Calculated properties

AgTaSe3 (Cmcm, No. 63) | r2SCAN+D4 | formation energy -0.62 eV per atom
CoCrO4 (Cmcm, No. 63), element: Li | r2SCAN+U | mean binding energy of Li in the voids 2.99 eV per atom | mean voltage on filling with Li 2.99 V | swelling on filling with Li 3.0 % | Li atoms taken up per formula unit 1 | energy above rivals once filled with Li 111 meV per atom